Simulation summary

Mo3Si4As4Se2S6 [Cm, monoclinic] by DFT-r2SCAN (remark: without LO-TO splitting) → highest optical phonon frequency at Γ 523 1/cm